| Crystal | Space group | Functional | Volume [Å³ per atom] |
|---|---|---|---|
| intermetallic Y2Fe3Ru | P63/mmc | r2SCAN | 17 |